When the transition state for diffusion of B into the Si/Ti-terminated TiSi(210) surface (axes b < c < a, 1.0 B atoms/nm², between its most stable site on the surface and that up to 2.15 Å deep) is calculated with rev-vdW-DF2 (remark: the saddle leads to a state with a displaced host atom), the B height above the topmost atoms of the clean surface is 0.61 angstrom, the nearest B–Si separation is 1.88 angstrom, the nearest B–Ti separation is 2.07 angstrom and the Bader charge on B is -1.29 e.
We ran rev-vdW-DF2 on subsurface interstitial B under the Ni/Si-terminated NiSi(010) surface (axes b < a < c, 1.7 B atoms/nm², most stable site 2.15 to 4.3 Å deep) and found that its B height above the topmost atoms of the clean surface is -3.22 angstrom, its nearest B–Ni separation is 2.09 angstrom, its nearest B–Si separation is 2.10 angstrom and its Bader charge on B is -0.89 e.
When the B adatom on Cu(110) (1.8 B atoms/nm², most stable site) is calculated with rev-vdW-DF2, the B height above the topmost atoms of the clean surface is 0.60 angstrom, the nearest B–Cu separation is 2.01 angstrom and the Bader charge on B is -0.20 e.